Simulation summary

* orthorhombic FeCoB2 [Pmc21], (010) face, 3.9 Å film: PBEsol avg. NN distance rNN 1.857 Å, film thickness t from the outermost nuclear positions 2.780 Å, separation of the closest pair of atoms 1.690 Å